According to hybrid DFT (HSE06), Sc3NiZn2(110) in P4/mmm, #123 (film thickness 6.8 Å) has a workfunction of 3.8 eV.